MgAs₄O₈ (P-1) / HSE06 (remark: doubtful: it relaxed to a cell whose proportions differ from the given one's by over 8%) / atomic volume: 16.2 Å³ per atom
Rb₂NaInI₂Cl₂ (P2/m) / PBEsol / atomic volume: 37.3 Å³ per atom